At the r²SCAN level, tetragonal BiPtInO$_6$ (P4$_2$nm) shows a formation energy from the elements of -1.08 eV/atom.